Computed values

Crystal; Symmetry; System; Method; Remark; Surface energy [J/m²]
ScZr4N5; I4/m; (110) surface, 15.2 Å film; DFT (PBEsol); -; 2.42
Li2NaSb(110); Fm-3m; 16.7-Å-thick slab; r2SCAN+rVV10; doubtful: it includes the strain energy of another functional's geometry; 0.64
Ga6NiLa2(110); Fm-3m; 9.4-Å-thick slab; MACE-MPA-0 (machine-learned potential); -; 0.93
Ni5Pt2(001); C2/m; 11.3-Å-thick slab; SevenNet-l3i5 (machine-learned potential); -; 2.40
InCuPd2Sc4(10-10); R-3m; 5.4-Å-thick slab; r2SCAN meta-GGA; -; 1.39
Al3CuNi(11-20); R3m; 8.3-Å-thick slab; HISS; doubtful: it includes the strain energy of another functional's geometry; 1.46
NaO2Cl(100); C2/c; 11.6-Å-thick slab; HISS; doubtful: it includes the strain energy of another functional's geometry; 0.15
NbTiCAs(11-20); P-3m1; 6.5-Å-thick slab; optB88-vdW; doubtful: it includes the strain energy of another functional's geometry; 2.40